DFT results

Formula	Space group	System	Functional	Remark	Work function [eV]
B1 InN (001) surface	-	4.7 Å film	r2SCAN+D4	doubtful	4.3
monoclinic titanium tantalum silicide (TiTaSi4)	C2/m, #12	(110) slab, 3.4 Å film	PBE	-	3.9